Calculated properties

Crystal & System & Functional & Remark & Segregation energy at the most favorable segregation site, referenced to the lowest-energy bulk Ru site (negative means segregation is favorable) [eV] \\
\hline
Mo at a (11-22)[1-100] STGB in hcp Ru & 1.06 at/nm² of solute & DFT (PBEsol) & the same calculation in r2SCAN missed its lab check & -0.17 \\